DFT results

At the AM05 level, Ta2NbCN2 [Ima2, #46] (remark: doubtful: it includes the strain energy of another functional's geometry) shows a relative energy E_rel (reference: Amm2 ordering) of -5.521 meV per atom.

At the DFT-PBEsol level, Hf3ZrO8 [P-42m] shows a relative energy E_rel (reference: Amm2 ordering) of 0.070 meV per atom.